Calculated properties

## ZrCl<sub>4</sub> (space group P2<sub>1</sub>/c, No. 14)
r²SCAN+D4 results
ΔE<sub>f</sub>: -2.09 eV per atom
measured: ZrCl4 (P2/c): formation enthalpy -230 kcal/mol (298 K)

## BaCuSn<sub>2</sub> (space group Cmcm, No. 63)
PBEsol results
temperature coefficient of the phonon-limited resistivity at 300 K: 0.34 % per K

## NbSe3 (space group P21/m), wavelength: 633, thickness: 10
r²SCAN results
color coordinate b*: -2
CIE 1976 a,b chroma: 9
solar absorptance of a flat surface: 56 %
luminous transmittance in daylight (10 nm film): 56 %
width of the photon-energy range with indefinite permittivity: 1.12 eV
polarization contrast in reflectance at 633 nm: 33 points

## ordered Rb<sub>0.5</sub>Na<sub>0.5</sub>P (space group P2<sub>1</sub>/c, No. 14), temperature: 300
Boltzmann equation in PET-MAD, on a structure that the potential relaxed and DFT didn't results
direction-averaged lattice thermal conductivity at 300 K from the phonon BTE with a machine-learning interatomic potential: 1.12 W/(m K)
κ<sub>L</sub> along the highest-κ<sub>L</sub> direction (BTE, MLIP, 300 K): 1.47 W/(m K)
lattice thermal conductivity along the least conductive direction at 300 K (BTE, machine-learned potential): 0.61 W/(m K)
MLIP-based Boltzmann-transport lattice thermal conductivity anisotropy (highest/lowest direction) at 300 K: 2.41
MLIP-BTE average κ<sub>lat</sub> at 300 K with no isotope scattering: 1.12 W/(m K)
mean relative phonon linewidth at 300 K (BTE, machine-learning potential): 3.5 %

## Nb7Ru (space group Im-3m)
PBE results
volume: 17.4 Å^3/atom

## Ag<sub>3</sub>SeBr (space group P2<sub>1</sub>/m, No. 11)
r²SCAN+rVV10 results
net magnetic moment μ: 0.00 μ_B/atom

## KGeI<sub>3</sub> (space group Pna2<sub>1</sub>, No. 33)
r²SCAN+rVV10 results
ΔE<sub>f</sub>: -0.86 eV per atom

## KTh<sub>2</sub>Te<sub>6</sub> (space group I4/mmm, No. 139)
r²SCAN, from the optical spectrum results
Drude plasma energy ħω_p: 4.35 eV